Calculated properties

## titanium trisulfide in No. 11, nanosheet, 2 monolayers
optB88-vdW results
ionization energy: 5.68 eV

## rutile hafnium oxide, (001)-oriented surface, 8.0-Å-thick slab
WC results
ionization energy: 5.21 eV

## ScInN₂, film, in (112̄0) orientation,, t ≈ 7 Å, outermost Sc atoms replaced with Y
r2SCAN+rVV10 results
ionization energy: 4.25 eV

## wurtzite SnC in P63mc, (11-20) surface, 5.3 Å film, hydrogen-capped
GGA-PBE results
ionization energy: 5.01 eV

## CdBiS2Br in C2/m, (110) surface, 7.8 Å film
r2SCAN meta-GGA results
ionization energy: 6.48 eV

## InGaSTe in Pmn21, (100) surface, 4.1 Å film
HSE06@PBE results
ionization energy: 5.65 eV

## In₂SeS, neutral vacant Se site (Va_Se) in a sheet, calculated in a cell of 36 atoms
GGA-PBE results
remark: doubtful
ionization energy: 5.83 eV

## AlGaN₂ in No. 156, (112̄0)-oriented surface, 7.9-Å-thick slab
HSE06@PBE results
ionization energy: 6.56 eV

## WSeTe in No. 160, nanosheet, 2 monolayers
PBE0@PBE results
remark: doubtful
ionization energy: 5.84 eV

## GeSi₅ in No. 119, (100)-oriented surface, 7.7 Å layer with hydrogen surface passivation
HSE06@PBE results
ionization energy: 5.07 eV

## aluminum nitride, film, in (001) orientation,, thickness ≈ 10 Å
r2SCAN+rVV10 results
ionization energy: 4.99 eV

## InGaPAs in No. 6, (010)-oriented surface, 18.3-Å-thick slab
WC results
ionization energy: 5.01 eV